| formula | space group | method | result |
|---|---|---|---|
| Lu3ScSe3O4 | Amm2, #38 | DFT (PBEsol) | shear modulus (VRH average) 38.35 GPa; E_VRH 102.1 GPa; Hill-averaged Poisson ratio 0.331; longitudinal sound speed in the polycrystalline material 4.329 km/s; polycrystalline shear wave velocity 2.177 km/s; θD from the mean sound velocity 287.0 K |
| Zn5S2SeTe2 | R3m | Stillinger-Weber (force field) | shear modulus (VRH average) 35.41 GPa; E_VRH 94.56 GPa; C11 169.3 GPa; C12 84.71 GPa; C13 61.53 GPa; C33 124.0 GPa |